vdW-DF run on yttrium lutetium copper carbide YLu3Cu4C4 (space group I-42m) (remark: doubtful: it includes the strain energy of another functional's geometry) finished: energy of mixing from YCuC and LuCuC in the P42/mmc structure = -0.021 meV/atom
DFT (r2SCAN) run on YLuCu2C2 (space group Fmmm) finished: energy of mixing from YCuC and LuCuC in the P42/mmc structure = 3.505 meV/atom